Calculated properties

Ti2Ba3O7 [Fmm2]
functional: r²SCAN
distance from barium to the furthest atom in its first coordination sphere: 2.939 Å